First-principles data

crystal; space group; theory; calculated E_gap [eV]
Nb₃MoGa₂C₂; P3m1, No. 156; r2SCAN; 0.0